When Ca2IrCuAl (space group Imm2) is calculated with r2SCAN, the interband ε2 (0.5 eV) is 76, the interband ε2 (0.75 eV) is 38, the interband ε2 (1 eV) is 22, the interband ε2 (1.25 eV) is 13, the interband ε2 (1.5 eV) is 9.2 and the interband ε2 (2 eV) is 12.

We ran r2SCAN on ScMn2Ni9 (space group No. 123) and found that its interband ε2 (0.5 eV) is 55, its interband ε2 (0.75 eV) is 44, its interband ε2 (1 eV) is 41, its interband ε2 (1.25 eV) is 33, its interband ε2 (1.5 eV) is 21 and its interband ε2 (2 eV) is 32.

When Zr3Pt3Zn2Al (space group No. 38) is calculated with r2SCAN, the interband ε2 (3 eV) is 13 and the interband ε2 (5 eV) is 11.

We ran r2SCAN on AgGaSn2 (space group No. 123) and found that its interband ε2 (3 eV) is 11 and its interband ε2 (5 eV) is 2.3.

We ran r2SCAN on TaMn2 (space group No. 227) and found that its interband ε2 (0.5 eV) is 85, its interband ε2 (0.75 eV) is 59, its interband ε2 (1 eV) is 45, its interband ε2 (1.25 eV) is 38, its interband ε2 (1.5 eV) is 37 and its interband ε2 (2 eV) is 29.

When BaNb2As2 (space group No. 139) is calculated with r2SCAN, the interband ε2 (3 eV) is 12 and the interband ε2 (5 eV) is 8.8.

When YSb2 (space group No. 62) is calculated with r²SCAN+rVV10, the interband ε2 (3 eV) is 17 and the interband ε2 (5 eV) is 9.1.

We ran r²SCAN+rVV10 on BaBi (space group C2/m) and found that its interband ε2 (3 eV) is 14 and its interband ε2 (5 eV) is 5.9.

We ran r²SCAN+rVV10 on Y4SiTe2S (space group No. 10) and found that its interband ε2 (3 eV) is 6.9 and its interband ε2 (5 eV) is 8.6.

When Tc2P3 (space group No. 12) is calculated with r2SCAN, the interband ε2 (3 eV) is 15 and the interband ε2 (5 eV) is 19.

When Nb2VPt (space group No. 131) is calculated with r2SCAN, the interband ε2 (0.5 eV) is 119, the interband ε2 (0.75 eV) is 76, the interband ε2 (1 eV) is 65, the interband ε2 (1.25 eV) is 52, the interband ε2 (1.5 eV) is 47 and the interband ε2 (2 eV) is 34.

When Y2RuPdAl4 (space group Amm2) is calculated with r2SCAN, the interband ε2 (3 eV) is 13 and the interband ε2 (5 eV) is 7.3.

When PrAsSe (space group No. 129) is calculated with r2SCAN, the interband ε2 (0.5 eV) is 5.6, the interband ε2 (0.75 eV) is 16, the interband ε2 (1 eV) is 14, the interband ε2 (1.25 eV) is 6.7, the interband ε2 (1.5 eV) is 4.8 and the interband ε2 (2 eV) is 3.4.

We ran r2SCAN on CrMn2Co (space group P4/mmm) and found that its interband ε2 (3 eV) is 21 and its interband ε2 (5 eV) is 8.7.

We ran r2SCAN on Ag3Au3In (space group No. 176) and found that its interband ε2 (3 eV) is 6.0 and its interband ε2 (5 eV) is 4.1.

When TmMo6Se8 Chevrel phase is calculated with r2SCAN, the interband ε2 (3 eV) is 13 and the interband ε2 (5 eV) is 13.

When Cu2SeS (space group No. 115) is calculated with r2SCAN, the interband ε2 (0.5 eV) is 40, the interband ε2 (0.75 eV) is 21, the interband ε2 (1 eV) is 6.6, the interband ε2 (1.25 eV) is 3.3, the interband ε2 (1.5 eV) is 1.8 and the interband ε2 (2 eV) is 0.67.

When Sc2Ti2N3 (space group No. 12) is calculated with r2SCAN, the interband ε2 (3 eV) is 7.9 and the interband ε2 (5 eV) is 5.8.

When Co2RuGa4 (space group No. 139) is calculated with r2SCAN, the interband ε2 (0.5 eV) is 72, the interband ε2 (0.75 eV) is 38, the interband ε2 (1 eV) is 34, the interband ε2 (1.25 eV) is 25, the interband ε2 (1.5 eV) is 26 and the interband ε2 (2 eV) is 16.

When Ba2Au5Ge (space group No. 44) is calculated with r2SCAN, the interband ε2 (0.5 eV) is 34, the interband ε2 (0.75 eV) is 50, the interband ε2 (1 eV) is 33, the interband ε2 (1.25 eV) is 22, the interband ε2 (1.5 eV) is 15 and the interband ε2 (2 eV) is 11.

We ran r2SCAN on BaAg2Al4 (space group Cmmm) and found that its interband ε2 (0.5 eV) is 69, its interband ε2 (0.75 eV) is 27, its interband ε2 (1 eV) is 21, its interband ε2 (1.25 eV) is 25, its interband ε2 (1.5 eV) is 30 and its interband ε2 (2 eV) is 20.

When Ti5CN4 (space group No. 166) is calculated with r2SCAN, the interband ε2 (0.5 eV) is 51, the interband ε2 (0.75 eV) is 15, the interband ε2 (1 eV) is 6.8, the interband ε2 (1.25 eV) is 4.2, the interband ε2 (1.5 eV) is 2.5 and the interband ε2 (2 eV) is 2.9.

When Mg8Rh2In (space group No. 12) is calculated with r2SCAN, the interband ε2 (3 eV) is 7.7 and the interband ε2 (5 eV) is 2.7.

We ran r2SCAN on ScCu4Si2 (space group No. 166) and found that its interband ε2 (3 eV) is 13 and its interband ε2 (5 eV) is 9.9.